First-principles data

Task: estimate the r2SCAN+rVV10 result for the reaction CF3C2H4SH → C3H4F3S* + H* (by S-H scission) on Cu(111) (clean surface) (simulation cell cross-section 0.88 nm²).
Answer: dTS(S–H) of the bond cleaved in the reaction 1.67 Å, lower limit of the transition-state imaginary frequency 911 cm⁻¹ and ZPE(TS) − ZPE(separated reactants) -0.13 eV